Calculated properties

r2SCAN-D4//ωB97X-D3(BJ) gives the gas-phase dissociative electron attachment e⁻ + ZnMe(iBu) → ZnMe⁻ + iBu (remark: not checked against measurements) a thermochemical threshold energy at 0 K of 2.04 eV.
r2SCAN+rVV10 gives one Ag atom on free-standing monolayer 1H-MoSe2 with a vacancy of one Mo and all its six Se neighbours (remark: not checked against measurements; the empty opening is metastable; the atom falls into the opening, which then holds it; leaving the opening costs more) a barrier to pass through the sheet from where it lands of 0.00 eV.
B3LYP-D4/C-PCM with no outer waters gives the aqueous [Zn(C₂H₃N)(H₂O)₅]²⁺ ion (octahedral, singlet, ligand bound by 1 N; ligand, in any protonation state: acetonitrile) a O-H bond length of the most positive H of 0.972 Å, a zero-point energy of 440.6 kJ/mol and a coordination number of Zn of 6.
r2SCAN-D4//ωB97X-D3(BJ) gives the gas-phase dissociative ionization e⁻ + LaCp3 → LaCp2 + Cp⁺ + 2 e⁻ (remark: not checked against measurements) a thermochemical threshold energy at 0 K of 12.16 eV.